First-principles data

| compound | system | functional | remark | result |
|---|---|---|---|---|
| adsorbate-free Cu(111) surface | ordered monolayer of the phosphonic acid C4H11O3P (R-PO(OH)2 → RPO3H* + ½ H2, R = butyl), 3.64 molecules per nm², 1 per cell | BEEF-vdW on rev-vdW-DF2 geometries | this kind of calculation missed its lab check; such changes were mostly too negative | change in work function on coating -0.88 eV |
| adsorbate-free monoclinic HfO2(001) surface | ordered monolayer of the amine C4H11N (R-NH2 → RNH2*, R = butyl), 3.79 molecules per nm², 1 per cell | BEEF-vdW on rev-vdW-DF2 geometries | this kind of calculation missed its lab check; such changes were mostly too negative | change in work function on coating (the step in the vacuum level, with no band bending) -2.50 eV |
| adsorbate-free Mo(110) surface | ordered monolayer of the thiol C8H18S (R-SH → RS* + ½ H2, R = octyl), 3.58 molecules per nm², 1 per cell | rev-vdW-DF2 | this kind of calculation missed its lab check; such changes were mostly too negative | change in work function on coating -1.60 eV |
| bare anatase TiO2(101) | ordered monolayer of the thiol C11H24S (R-SH → RS* + H*, R = undecyl, H* on a surface anion), 3.45 molecules per nm², 2 per cell | BEEF-vdW on rev-vdW-DF2 geometries | this kind of calculation missed its lab check; such changes were mostly too negative; protons moved, so the layer isn't quite the equation's product | change in work function on coating (the step in the vacuum level, with no band bending) -1.06 eV |
| adsorbate-free monoclinic WO3(001) surface | ordered monolayer of the carboxylic acid C12H24O2 (R-COOH → RCOO* + H*, R = undecyl, H* on a surface anion), 3.69 molecules per nm², 2 per cell | BEEF-vdW on rev-vdW-DF2 geometries | this kind of calculation missed its lab check; such changes were mostly too negative; protons moved, so the layer isn't quite the equation's product | change in work function on coating (the step in the vacuum level, with no band bending) -1.96 eV |
| adsorbate-free Au(111) surface | ordered monolayer of the phosphonic acid C10H6F17O3P (R-PO(OH)2 → RPO3H* + ½ H2, R = 1H,1H,2H,2H-perfluorodecyl), 3.43 molecules per nm², 1 per cell | r2SCAN+rVV10 on rev-vdW-DF2 geometries | this kind of calculation missed its lab check; such changes were mostly too negative; without the herringbone reconstruction | change in work function on coating 1.01 eV |
| bare α-Al2O3(0001) | ordered monolayer of the carboxylic acid C12H24O2 (R-COOH → RCOO* + H*, R = undecyl, H* on a surface anion), 3.41 molecules per nm², 2 per cell | optB88-vdW on rev-vdW-DF2 geometries | this kind of calculation missed its lab check; such changes were mostly too negative | change in work function on coating (the step in the vacuum level, with no band bending) -0.91 eV |
| α-cristobalite SiO2(101) slab with a single-silanol surface coverage of 4.9 per nm² | ordered monolayer of the aminosilane C11H19NSi (O-H* + R-SiMe2(NMe2) → O-SiMe2R* + HNMe2, R = benzyl), 2.45 molecules per nm², 2 per cell | optB88-vdW on rev-vdW-DF2 geometries | this kind of calculation missed its lab check; such changes were mostly too negative | change in work function on coating (the step in the vacuum level, with no band bending) -0.65 eV |
| bare (100) surface of TiN | ordered monolayer of the phosphonic acid C6H7O3P (R-PO(OH)2 → RPO3* + H2, R = phenyl), 4.48 molecules per nm², 2 per cell | optB88-vdW on rev-vdW-DF2 geometries | this kind of calculation missed its lab check; such changes were mostly too negative; noisy by about 0.05 eV | change in work function on coating 0.49 eV |
| bare Ru(0001) | ordered monolayer of the phosphonic acid C12H24F3O3P (R-PO(OH)2 → RPO3H* + ½ H2, R = 12,12,12-trifluorododecyl), 4.54 molecules per nm², 2 per cell | optB88-vdW on rev-vdW-DF2 geometries | this kind of calculation missed its lab check; such changes were mostly too negative; noisy by about 0.05 eV | change in work function on coating -1.15 eV |
| adsorbate-free W(110) surface | ordered monolayer of the carboxylic acid C19H38O2 (R-COOH → RCOO* + ½ H2, R = octadecyl), 4.72 molecules per nm², 1 per cell | optB88-vdW on rev-vdW-DF2 geometries | this kind of calculation missed its lab check; such changes were mostly too negative; noisy by about 0.05 eV | change in work function on coating -2.16 eV |
| Si(111) with a full monolayer of atomic H in atop positions | ordered monolayer of the alkyne C12H5F17 (Si-H* + R-C≡CH → Si-CH=CHR*, R = 1H,1H,2H,2H-perfluorodecyl), 3.13 molecules per nm², 2 per cell | rev-vdW-DF2 | this kind of calculation missed its lab check; such changes were mostly too negative | change in work function on coating (the step in the vacuum level, with no band bending) 0.94 eV |